HSE06+D3(BJ) gives monoclinic C4Se6 in P2_1/c (P = 1 GPa) a calculated electronic band gap of 1.76 eV.